Calculated properties

tolbachite (CuCl<sub>2</sub>); PBE+D3(BJ); shortest distance between copper and a neighbouring atom 2.284 Å
CuAl<sub>3</sub> (#12); r2SCAN meta-GGA; shortest distance between copper and a neighbouring atom 2.643 Å